When Ti4WRh3 in P4/mmm, tetragonal is calculated with r²SCAN, the DOS at the Fermi level (SOC included) is 0.82 per eV per atom and the atomization energy per atom with SOC is 5.88 eV atom⁻¹.